Computed values

Task: estimate the the learned potential PET-MAD, at its own relaxed structure and not DFT's result for SrY₈Pt intermetallic (space group P6̄m2, No. 187).
Answer: MLIP-relaxed volume 33.32 Å^3/atom, MLIP formation energy (MLIP-relaxed structures) -0.171 eV/atom and formation energy with respect to competing phases, with relaxations and energies from the same ML interatomic potential 136 meV/atom

Task: estimate the the learned potential PET-MAD, at its own relaxed structure and not DFT's result for RhH2 (space group P63mc).
Answer: MLIP-relaxed volume 6.71 Å^3/atom, MLIP formation energy (MLIP-relaxed structures) 0.079 eV/atom and formation energy with respect to competing phases, with relaxations and energies from the same ML interatomic potential 79 meV/atom

Task: estimate the the learned potential PET-MAD, at its own relaxed structure and not DFT's result for the lithium tantalum phosphide Li₂TaP₂ (space group P3̄m1, No. 164).
Answer: MLIP-relaxed volume 15.53 Å^3/atom, MLIP formation energy (MLIP-relaxed structures) -0.727 eV/atom and formation energy with respect to competing phases, with relaxations and energies from the same ML interatomic potential 121 meV/atom

Task: estimate the the learned potential PET-MAD, at its own relaxed structure and not DFT's result for the gallium hafnium telluride GaHfTe (space group P4/nmm, No. 129).
Answer: MLIP-relaxed volume 21.27 Å^3/atom, MLIP formation energy (MLIP-relaxed structures) -0.673 eV/atom and formation energy with respect to competing phases, with relaxations and energies from the same ML interatomic potential 79 meV/atom

Task: estimate the the learned potential PET-MAD, at its own relaxed structure and not DFT's result for the calcium rhenium hydride CaReH₆ (space group P4̄m2, No. 115).
Answer: MLIP-relaxed volume 8.10 Å^3/atom, MLIP formation energy (MLIP-relaxed structures) -0.134 eV/atom and formation energy with respect to competing phases, with relaxations and energies from the same ML interatomic potential 187 meV/atom

Task: estimate the the learned potential PET-MAD, at its own relaxed structure and not DFT's result for CuBe₃ intermetallic (space group Pm3̄n, No. 223).
Answer: MLIP-relaxed volume 9.01 Å^3/atom, MLIP formation energy (MLIP-relaxed structures) 0.039 eV/atom and formation energy with respect to competing phases, with relaxations and energies from the same ML interatomic potential 145 meV/atom

Q: What does the learned potential PET-OMATPES, at its own relaxed structure and not DFT's give for Ta2VB4C (space group R-3m)?
A: The MLIP-relaxed volume is 9.12 Å^3/atom, the MLIP formation energy (MLIP-relaxed structures) is -0.725 eV/atom and the formation energy with respect to competing phases, with relaxations and energies from the same ML interatomic potential is 6 meV/atom.

Task: estimate the the learned potential PET-MAD, at its own relaxed structure and not DFT's result for K₂TiTe₂Se (space group Cmc2₁, No. 36).
Answer: MLIP-relaxed volume 36.00 Å^3/atom, MLIP formation energy (MLIP-relaxed structures) -1.224 eV/atom and formation energy with respect to competing phases, with relaxations and energies from the same ML interatomic potential 26 meV/atom